First-principles data

clean TiN(100), reaction Ru(EtCp)2 → C14H17Ru* + H* (by C-H scission, on the surface's metal atoms; Ru(EtCp)2 = bis(ethylcyclopentadienyl)ruthenium) at a full inhibitor layer of diethyl disulfide (bound by Et2S2 → 2 C2H5S*; 2.8 per nm²), less one molecule per cell,, cell footprint 1.78 nm², gas pressure set to 10 Pa; transition-state theory on rev-vdW-DF2//r2SCAN+rVV10 (remark: not checked against measurements; other bonds change too; with estimated vibrations); log10 of the reverse rate constant in s⁻¹ (250 °C): 12.9
β-Si3N4(0001) surface terminated with 6.0 Si-H and 6.0 NH groups per nm², reaction Si-H* + MoCl5 → Si-Cl* + MoHCl4, cell footprint 1.50 nm², gas pressure set to 10 Pa; transition-state theory on optB88-vdW//r2SCAN+rVV10 (remark: r2SCAN+rVV10 missed its lab check on sticking probabilities; includes a rearrangement of the surface; the adsorbed molecule has a nearly broken bond; with estimated vibrations); Arrhenius activation energy of the reaction from the adsorbed state (250 °C): 0.72 eV; log10 of the rate constant of the reaction from the adsorbed state in s⁻¹ (250 °C): 5.2
W(110), with half a layer of O in threefold hollows (2×1), reaction Hf(NMe2)4 → C8H23HfN4* + H* (by C-H scission, on the surface's metal atoms; Hf(NMe2)4 = tetrakis(dimethylamido)hafnium) at a full inhibitor layer of aniline (bound by aniline → C6H6N* + ½ H2; 3.5 per nm²), 1.70 nm² cell, gas at 10 Pa; transition-state theory on rev-vdW-DF2//r2SCAN+rVV10 (remark: not checked against measurements; with estimated vibrations); Arrhenius activation energy of the reaction from the adsorbed state (250 °C): 1.79 eV; log10 of the rate constant of the reaction from the adsorbed state in s⁻¹ (250 °C): -9.2; log10 of the reaction probability per collision (250 °C): -24.2
a-HfO2 with a surface OH coverage of 6.7 per nm², reaction GeCl4 → GeCl3* + Cl*, cell footprint 1.19 nm², gas pressure set to 10 Pa; transition-state theory on optB88-vdW//r2SCAN+rVV10 (remark: r2SCAN+rVV10 missed its lab check on sticking probabilities; a higher saddle may lie on the way; a lower path may exist; one patch of a glass that a learned potential made; with estimated vibrations); log10 of the rate constant of the reaction from the adsorbed state in s⁻¹ (250 °C): 6.9
a-SiO2 with a surface OH coverage of 4.1 per nm², reaction C7H5O2* + H* → PhCOOH at a full inhibitor layer of benzoic acid (bound by PhCOOH + OH* → C7H5O2* + H2O; 3.4 per nm²), supercell area of 1.45 nm²; optB88-vdW//r2SCAN+rVV10 (remark: r2SCAN+rVV10 missed its lab check on layers' densities and losses; an unconfirmed saddle; one patch of a glass that a learned potential made; the slab has a lower form); activation barrier: 0.74 eV; largest barrier from a minimum on the path itself: 0.78 eV
bare c-TaN(100) (distorted), reaction Mo(cht)(CO)3 → C10H7MoO3* + H* (by C-H scission, on the surface's metal atoms; Mo(cht)(CO)3 = tricarbonyl(cycloheptatriene)molybdenum), supercell area of 1.54 nm²; rev-vdW-DF2//r2SCAN+rVV10 (remark: r2SCAN+rVV10 missed its lab check on barriers; a structure isn't fully relaxed; its electronic state is in doubt; the ideal slab's distortion is peculiar to this cell); transition-state energy (relative to the separated reactants): -2.27 eV
clean Ru(10-10), reaction [C5H14NSi]* + HfCl4 → Cl* + [C5H14NSi]HfCl3* at a full inhibitor layer of (dimethylamino)trimethylsilane (bound by SiMe3(NMe2) → SiC5H14N* + ½ H2; 2.2 per nm²), cell footprint 0.92 nm², gas pressure set to 10 Pa; transition-state theory on optB88-vdW//r2SCAN+rVV10 (remark: not checked against measurements; a product has no bond to the surface, and might desorb; from a constrained structure, not a true saddle; its electronic state is in doubt; r2SCAN+rVV10's magnetism here may be an artefact; the product can fall back, so it assumes a further step that takes 1 s; with estimated vibrations); log10 of the net rate per site in s⁻¹, ignoring competing reactions (150 °C): -7.8; log10 of the net rate per site in s⁻¹, ignoring competing reactions (250 °C): -8.8; log10 of the net rate per site in s⁻¹, ignoring competing reactions (350 °C): -9.5
a-InGaZnO4 with a surface OH coverage of 6.9 per nm², reaction MoOCl4 → MoOCl3* + Cl*, supercell area of 1.16 nm²; ωB97M-V//r2SCAN+rVV10 (remark: r2SCAN+rVV10 missed its lab check on barriers; a higher saddle may lie on the way; one patch of a glass that a learned potential made; other bonds change too; the slab has a lower form); transition-state energy (relative to the separated reactants): -2.12 eV
a-Ta2O5 with a surface OH coverage of 4.7 per nm², tricarbonyl(trimethylenemethane)ruthenium adsorbed on a full inhibitor layer of butylphosphonic acid (bound by BuPO3H2 + OH* → PC4H10O3* + H2O; 4.7 per nm²), supercell area of 1.27 nm²; transition-state theory on optB88-vdW//r2SCAN+rVV10 (remark: not checked against measurements; one patch of a glass that a learned potential made; the slab has a lower form; with estimated vibrations); log10 of the rate constant of molecular desorption in s⁻¹ (150 °C): 10.3; log10 of the rate constant of molecular desorption in s⁻¹ (250 °C): 11.7; log10 of the rate constant of molecular desorption in s⁻¹ (350 °C): 12.6
Si(100)-(2×1), with one H on each dimer atom, carrying the product of MoOCl4 → MoOCl3* + Cl* (opening one of the surface's Si-Si bonds), reaction MoCl3(μ-O)* + H2 → MoHCl2(μ-O)* + HCl, cell footprint 1.18 nm², gas pressure set to 10 Pa; transition-state theory on r2SCAN+rVV10 (remark: not checked against measurements; a lower path may exist; the precursor's own reaction is doubtful); Arrhenius activation energy of the reaction from the adsorbed state (250 °C): 0.89 eV; log10 of the prefactor of the reaction from the adsorbed state in s⁻¹ (250 °C): 10.0; log10 of the rate constant of the reaction from the adsorbed state in s⁻¹ (250 °C): 1.4; log10 of the reaction probability per collision (250 °C): -11.6
clean Cu(111), reaction [C4H10O3Si]H* + Ru(EtCp)2 → [C4H10O3Si]Ru(EtCp)* + EtCpH (Ru(EtCp)2 = bis(ethylcyclopentadienyl)ruthenium) at a full inhibitor layer of butyltrihydroxysilane (bound by Si(nBu)(OH)3 → SiC4H11O3* + ½ H2; 5.4 per nm²), less one molecule per cell,, cell footprint 1.48 nm², gas pressure set to 10 Pa; transition-state theory on rev-vdW-DF2//r2SCAN+rVV10 (remark: not checked against measurements; from a constrained structure, not a true saddle; the reference layer relaxed to a lower form; with estimated vibrations); log10 of the rate constant of the reaction from the adsorbed state in s⁻¹ (250 °C): -30.3
native-oxide model for ruthenium consisting of a disordered RuO2 layer on Ru(0001) with 3.8 OH per square nanometre, reaction C4H9S* + H2 → BuSH + H* at a full inhibitor layer of butanethiol (bound by BuSH + OH* → C4H9S* + H2O; 3.8 per nm²), cell footprint 1.57 nm², gas pressure set to 10 Pa; transition-state theory on r2SCAN+rVV10 (remark: this method missed its lab check on layers' densities and losses; a structure isn't fully relaxed; its electronic state is in doubt; one patch of a glass that a learned potential made); Arrhenius activation energy of the reaction from the adsorbed state (250 °C): 1.17 eV; log10 of the prefactor of the reaction from the adsorbed state in s⁻¹ (250 °C): 13.2; log10 of the rate constant of the reaction from the adsorbed state in s⁻¹ (250 °C): 2.0; log10 of the reaction probability per collision (250 °C): -12.6